{"compound": "NaAcF4", "space_group": "P4/mmm", "method": "DFT-r2SCAN", "field gradient Vzz (F) [×10²¹ V/m²]": -0.55, "field gradient's asymmetry (F)": 0.94}
{"compound": "Ru2GaB2", "space_group": "#139", "method": "DFT-r2SCAN", "bulk modulus [GPa]": 255}
{"compound": "VNi9Cu2", "space_group": "#123", "method": "DFT-r2SCAN", "site moments (V) [μB]": -0.22, "site moments (Cu) [μB]": 0.05}
{"compound": "TaV2Ga2", "space_group": "P4/mbm", "method": "DFT-r2SCAN", "permittivity at 633 nm (ε1)": 4.5, "permittivity at 633 nm (ε2)": 23}
{"compound": "KCu2Sc3Se6", "space_group": "#12", "method": "DFT-r2SCAN", "nearest neighbours (Cu–Se) [Å]": 2.41, "nearest neighbours (Sc–Se) [Å]": 2.67, "nearest neighbours (K–Se) [Å]": 3.56}
{"compound": "NaRhSe2", "space_group": "#164", "method": "DFT-r2SCAN", "bulk over shear modulus": 1.83, "longitudinal sound speed [km/s]": 4.31, "transverse sound speed [km/s]": 2.42, "mean sound speed [km/s]": 2.70, "Debye temperature [K]": 294, "minimum lattice thermal conductivity [W/(m K)]": 0.68}
{"compound": "La4Cu2ZnMoO12", "space_group": "C2/m", "method": "r2SCAN+U", "volume [Å³ per atom]": 15}
{"compound": "TiPtAl", "space_group": "#189", "method": "DFT-r2SCAN", "resistivity times mean free path along worst axis [×10⁻¹⁶ Ω m²]": 334}
{"compound": "La2Ga3Al", "space_group": "#69", "method": "DFT-r2SCAN", "volume [Å³ per atom]": 24}
{"compound": "K3Ac2NpSe6", "space_group": "C2/m", "method": "r2SCAN+rVV10 shifted to the HSE06 gap", "refractive index at 589 nm (perpendicular to the ab plane)": 2.16, "refractive index at 589 nm (along a)": 2.32, "refractive index at 589 nm (along b)": 2.38}
{"compound": "Zr4AlC2P", "space_group": "#187", "method": "DFT-r2SCAN", "interband ε2 (3 eV)": 14, "interband ε2 (5 eV)": 9.0}
{"compound": "La4GeSbS2", "space_group": "P2/m", "method": "r2SCAN+rVV10", "band centre from the Fermi level (filled shells, Ge 4p) [eV]": -1.21, "electrons per atom (filled shells, Sb 5s)": 1.4, "band centre from the Fermi level (filled shells, Sb 5s) [eV]": -9.04, "electrons per atom (filled shells, Sb 5p)": 3.6, "band centre from the Fermi level (filled shells, Sb 5p) [eV]": -2.19, "electrons per atom (filled shells, S 3p)": 4.6}
{"compound": "ZnTiO3", "space_group": "P-1", "method": "r2SCAN shifted to the HSE06 gap", "onset of direct absorption at 1 per μm [eV]": 5.09, "calculated onset above band gap [eV]": 0.09, "onset of direct absorption at 10 per μm [eV]": 5.40, "direct absorption at 589 nm [per μm]": 0.00, "efficiency of an ideal solar cell 0.5 μm thick by direct absorption [%]": 0.0}
{"compound": "Ba4Ni3CoS8", "space_group": "Amm2", "method": "DFT-r2SCAN", "mean Bader charge (Ba) [e]": 1.49, "mean Bader charge (Ni) [e]": 0.69, "mean Bader charge (Co) [e]": 0.84, "mean Bader charge (S) [e]": -1.11}
{"compound": "Cs3NaMn2Cl9", "space_group": "#164", "method": "r2SCAN+U+rVV10", "states at the Fermi level [per eV per atom]": 0.15}
{"compound": "FeCo6Pt", "space_group": "#12", "method": "DFT-r2SCAN", "mean Bader basin volume (Fe) [Å³]": 10.8, "mean Bader basin volume (Co) [Å³]": 10.8, "mean Bader basin volume (Pt) [Å³]": 17.2}